- TaSbO5 (C2/c): the Bethe-Salpeter equation for an X-ray absorption spectrum (on r2SCAN's bands) (remark: at one of O's 3 sites) X-ray absorption cross section at the first maximum of the oxygen K edge from the Bethe–Salpeter equation 1.89 Mb
- RbCuO (I4/mmm): the Bethe-Salpeter equation for an X-ray absorption spectrum (on r2SCAN's bands) X-ray absorption cross section at the first maximum of the oxygen K edge from the Bethe–Salpeter equation 2.15 Mb
- Li4(OH)3Cl (P2_1/m): the Bethe-Salpeter equation for an X-ray absorption spectrum (on r2SCAN's bands) X-ray absorption cross section at the first maximum of the oxygen K edge from the Bethe–Salpeter equation 1.41 Mb
- BaGe2O5 (Cmce): the Bethe-Salpeter equation for an X-ray absorption spectrum (on r2SCAN's bands) (remark: at one of O's 4 sites) X-ray absorption cross section at the first maximum of the oxygen K edge from the Bethe–Salpeter equation 1.89 Mb
- Rb2Li2GeO4 (P-1): the Bethe-Salpeter equation for an X-ray absorption spectrum (on r2SCAN's bands) (remark: at one of O's 4 sites) X-ray absorption cross section at the first maximum of the oxygen K edge from the Bethe–Salpeter equation 1.28 Mb
- α-cristobalite SiO2 (P41212): the Bethe-Salpeter equation for an X-ray absorption spectrum (on r2SCAN's bands) X-ray absorption cross section at the first maximum of the oxygen K edge from the Bethe–Salpeter equation 3.03 Mb
- SrPt3O6 (Cmmm): the Bethe-Salpeter equation for an X-ray absorption spectrum (on r2SCAN's bands) (remark: at one of O's 2 sites) X-ray absorption cross section at the first maximum of the oxygen K edge from the Bethe–Salpeter equation 2.41 Mb
- beta-Ba(OH)2: the Bethe-Salpeter equation for an X-ray absorption spectrum (on r2SCAN's bands) (remark: at one of O's 4 sites) X-ray absorption cross section at the first maximum of the oxygen K edge from the Bethe–Salpeter equation 2.26 Mb
- YPO4 (P21/c): the Bethe-Salpeter equation for an X-ray absorption spectrum (on r2SCAN's bands) (remark: at one of O's 4 sites) X-ray absorption cross section at the first maximum of the oxygen K edge from the Bethe–Salpeter equation 2.08 Mb
- BaSi4O9 (P-6c2): the Bethe-Salpeter equation for an X-ray absorption spectrum (on r2SCAN's bands) (remark: at one of O's 2 sites) X-ray absorption cross section at the first maximum of the oxygen K edge from the Bethe–Salpeter equation 1.39 Mb
- La2Si3O9 (P63/m): the Bethe-Salpeter equation for an X-ray absorption spectrum (on r2SCAN's bands) (remark: at one of O's 2 sites) X-ray absorption cross section at the first maximum of the oxygen K edge from the Bethe–Salpeter equation 1.08 Mb
- Ba3SrCa2W2O12 (Pm): the Bethe-Salpeter equation for an X-ray absorption spectrum (on r2SCAN's bands) (remark: at one of O's 8 sites) X-ray absorption cross section at the first maximum of the oxygen K edge from the Bethe–Salpeter equation 1.68 Mb
- K3LiP2O7 (C222_1): the Bethe-Salpeter equation for an X-ray absorption spectrum (on r2SCAN's bands) (remark: at one of O's 4 sites) X-ray absorption cross section at the first maximum of the oxygen K edge from the Bethe–Salpeter equation 3.67 Mb
- Ba5OS4 (R-3m): the Bethe-Salpeter equation for an X-ray absorption spectrum (on r2SCAN's bands) X-ray absorption cross section at the first maximum of the oxygen K edge from the Bethe–Salpeter equation 1.72 Mb
- Ho4Zr3O12 (P-1), element: O, site: O2: the Bethe-Salpeter equation for an X-ray absorption spectrum (on r2SCAN's bands) (remark: at one of O's 6 sites) X-ray absorption cross section at the first maximum of the oxygen K edge from the Bethe–Salpeter equation 1.96 Mb
- V2O5 (Pnma): the Bethe-Salpeter equation for an X-ray absorption spectrum (on r2SCAN's bands) (remark: at one of O's 5 sites) X-ray absorption cross section at the first maximum of the oxygen K edge from the Bethe–Salpeter equation 0.91 Mb
- Bi2Al4O9 (Pbam): the Bethe-Salpeter equation for an X-ray absorption spectrum (on r2SCAN's bands) X-ray absorption cross section at the first maximum of the oxygen K edge from the Bethe–Salpeter equation 1.19 Mb
- Mg3V2O8 (C2/m): the Bethe-Salpeter equation for an X-ray absorption spectrum (on r2SCAN's bands) (remark: at one of O's 3 sites) X-ray absorption cross section at the first maximum of the oxygen K edge from the Bethe–Salpeter equation 1.69 Mb
- monazite-type BiPO4 (P21/c): the Bethe-Salpeter equation for an X-ray absorption spectrum (on r2SCAN's bands) (remark: at one of O's 4 sites) X-ray absorption cross section at the first maximum of the oxygen K edge from the Bethe–Salpeter equation 1.82 Mb
- Sc2Ti2O7 (C2/c), element: O: the Bethe-Salpeter equation for an X-ray absorption spectrum (on r2SCAN's bands) (remark: at one of O's 7 sites) X-ray absorption cross section at the first maximum of the oxygen K edge from the Bethe–Salpeter equation 1.46 Mb
- pre-perovskite PbTiO3 (I4/m): the Bethe-Salpeter equation for an X-ray absorption spectrum (on r2SCAN's bands) (remark: at one of O's 3 sites) X-ray absorption cross section at the first maximum of the oxygen K edge from the Bethe–Salpeter equation 1.61 Mb
- Ba2TiOF6 (Cc), element: O: the Bethe-Salpeter equation for an X-ray absorption spectrum (on r2SCAN's bands) X-ray absorption cross section at the first maximum of the oxygen K edge from the Bethe–Salpeter equation 2.98 Mb
- BaAl2Sb2O7 (R32): the Bethe-Salpeter equation for an X-ray absorption spectrum (on r2SCAN's bands) (remark: at one of O's 2 sites) X-ray absorption cross section at the first maximum of the oxygen K edge from the Bethe–Salpeter equation 1.74 Mb
- wolframite-type MgWO4 (P2/c): the Bethe-Salpeter equation for an X-ray absorption spectrum (on r2SCAN's bands) (remark: at one of O's 2 sites) X-ray absorption cross section at the first maximum of the oxygen K edge from the Bethe–Salpeter equation 3.14 Mb